Calculated properties

With rev-vdW-DF2, we obtain for a sheet of 3R-Nb2CS2 (1-layer) a N(E) within ~0.2 eV of E_F of 0.299 states/eV per atom.
Calculations on Pd3Cu in I4/mmm, tetragonal with LDA yield a N(E) within ~0.2 eV of E_F of 1.267 states/eV per atom and an avg. Fermi velocity v_F of 2.508 10⁵ m/s.
With r²SCAN, we obtain for the FeCoNi2(110) surface in Pmm2, orthorhombic (4.1-Å-thick slab) a N(E) within ~0.2 eV of E_F of 0.826 states/eV per atom, a spin polarization near E_F of -62.37 % and a largest atomic spin magnetic moment of 3.137 μB.
Calculations on a sheet of CdI2-type iron(II) bromide (number of layers: 2) with r²SCAN+rVV10 yield a N(E) within ~0.2 eV of E_F of 0.812 states/eV per atom, a spin polarization near E_F of -100 % and a largest atomic spin magnetic moment of 3.577 μB.
Calculations on the (10-10) surface of TaMoN2 in P-3m1 (10.0 Å film) with optB88-vdW yield a N(E) within ~0.2 eV of E_F of 0.414 states/eV per atom.
Calculations on the (110) surface of molybdenum tetraboride (MoB4) in Immm, orthorhombic (10.1-Å-thick slab) with LDA (VWN) yield a N(E) within ~0.2 eV of E_F of 0.243 states/eV per atom.
Calculations on the (110) surface of strontium disilicide (SrSi2) in I4_1/amd, tetragonal (6.1-Å-thick slab) with vdW-DF-cx yield a N(E) within ~0.2 eV of E_F of 0.359 states/eV per atom.
Calculations on a (110) film of WGeSi (≈9 Å thick, Ge → Pt substitution at the outermost Ge sites) with GGA-PBE yield a N(E) within ~0.2 eV of E_F of 0.654 states/eV per atom.
Calculations on a sheet of CuFeCl4 in C2/m (2 layers) with rev-vdW-DF2 yield a N(E) within ~0.2 eV of E_F of 0.610 states/eV per atom, a spin polarization near E_F of -94.84 % and a largest atomic spin magnetic moment of 3.666 μB.
With GGA-PBEsol, we obtain for the (100) surface of HfVSi in P4/nmm (7.2 Å film) a N(E) within ~0.2 eV of E_F of 0.927 states/eV per atom.
Calculations on the (100) surface of Si3C2Ge in I-4m2 (9.8 Å film) with GGA-PBE yield a N(E) within ~0.2 eV of E_F of 0.138 states/eV per atom.
With GGA-PBEsol, we obtain for the Nb2AsP(010) surface in Imm2, orthorhombic (6.8-Å-thick slab) a N(E) within ~0.2 eV of E_F of 0.642 states/eV per atom.
Calculations on the (100) surface of IrCuAl4 in I422 (9.1 Å film) with LDA yield a N(E) within ~0.2 eV of E_F of 0.382 states/eV per atom.
With WC, we obtain for WAl4 in I4/m a N(E) within ~0.2 eV of E_F of 0.518 states/eV per atom.
With r²SCAN, we obtain for the MnP-type chromium phosphide(010) surface (9.1-Å-thick slab) (remark: doubtful) a N(E) within ~0.2 eV of E_F of 0.827 states/eV per atom.
With r²SCAN, we obtain for the β-nickel diarsenide(010) surface (11.5-Å-thick slab) a N(E) within ~0.2 eV of E_F of 0.452 states/eV per atom.
With GGA-PBEsol, we obtain for the (110) surface of Mo in Im-3m (8.9 Å film) a N(E) within ~0.2 eV of E_F of 0.972 states/eV per atom.
With LDA, we obtain for the PdNiSi2(110) surface in Pmm2, orthorhombic (9.1-Å-thick slab) a N(E) within ~0.2 eV of E_F of 0.258 states/eV per atom.
With PW91, we obtain for a sheet of NbSSe in P6_3mc, hexagonal (1-layer) a N(E) within ~0.2 eV of E_F of 0.910 states/eV per atom.
Calculations on CoAgAl4 in R-3m, rhombohedral with GGA-PBE yield a N(E) within ~0.2 eV of E_F of 0.506 states/eV per atom, a Hill shear modulus of 33.00 GPa, a VRH-averaged elastic modulus E of 88.60 GPa, an elastic modulus C11 of 141.8 GPa, an elastic modulus C12 of 69.57 GPa and an elastic modulus C13 of 74.79 GPa.
Calculations on a (111) film of LuGa3 (about 10 Å thick, with Al for the outermost Ga) with LDA (VWN) (remark: doubtful) yield a N(E) within ~0.2 eV of E_F of 0.436 states/eV per atom.
With SCAN, we obtain for orthorhombic nickel monosilicide in Pnma, orthorhombic a N(E) within ~0.2 eV of E_F of 0.231 states/eV per atom.
Calculations on the (110) surface of δ-TiH2 in Fm-3m (14.1 Å film) with r²SCAN yield a N(E) within ~0.2 eV of E_F of 0.508 states/eV per atom.
Calculations on Ta2NbGe6 in C222, orthorhombic with r²SCAN yield a N(E) within ~0.2 eV of E_F of 0.365 states/eV per atom.
Calculations on the β-manganese monoboride(001) surface (4.1-Å-thick slab) with GGA-PBEsol (remark: doubtful) yield a N(E) within ~0.2 eV of E_F of 0.427 states/eV per atom, a spin polarization near E_F of 40.92 % and a largest atomic spin magnetic moment of 2.527 μB.
With GGA-PBEsol, we obtain for hcp gold a N(E) within ~0.2 eV of E_F of 0.300 states/eV per atom and an avg. Fermi velocity v_F of 12.88 10⁵ m/s.
With GGA-PBEsol, we obtain for the WMo(100) surface in Cmmm, orthorhombic (6.3-Å-thick slab) a N(E) within ~0.2 eV of E_F of 1.248 states/eV per atom.
Calculations on the (010) surface of NbTiO4 in Cmmm (10.2 Å film) with r²SCAN yield a N(E) within ~0.2 eV of E_F of 0.572 states/eV per atom.
Calculations on the (10-10) surface of ZrN in P63/mmc (8.3 Å film) with GGA-PBE yield a N(E) within ~0.2 eV of E_F of 0.390 states/eV per atom.
With r²SCAN, we obtain for the PdNi3Si4(010) surface in P2_1/m, monoclinic (3.4-Å-thick slab) a N(E) within ~0.2 eV of E_F of 0.579 states/eV per atom.
Calculations on HfZrN2 in I41/amd with GGA-PBEsol yield a N(E) within ~0.2 eV of E_F of 0.310 states/eV per atom.
Calculations on Al2Cu in P-3m1, trigonal with PBEsol+D3 yield a N(E) within ~0.2 eV of E_F of 0.269 states/eV per atom and an avg. Fermi velocity v_F of 9.381 10⁵ m/s.